First-principles data

Compound & System & Functional & Remark & Percentage of sites whose stable charge state is +2 [%] & Percentage of sites whose stable charge state is 0 [%] \\
\hline
an O vacancy holding two H in amorphous InGaZnO4 & 16 sampled sites that can trap electrons, Fermi level at the conduction band minimum & DD-PBE0 & a learned potential made the glass; not checked against measurements & 69 & 31 \\
missing oxygen atom in amorphous In-Ga oxide with an In-to-Ga atomic ratio of 3:1 & over 25 sampled electron-trap-capable sites, E$_{C}$ − E$_{F}$ = 0 eV & HSE06 (relaxed in HSE06) & a learned potential made the glass; not checked against measurements & 84 & 16 \\